Computed values

CH3 on the (111) surface of rhodium precovered with 11.9 fluorine atoms per nm² (1.01 nm² cell) was studied in rev-vdW-DF2, where its shortest bond from adsorbate C to surface Rh equals 2.10 Å and its C-H bond length within the adsorbate equals 1.10 Å.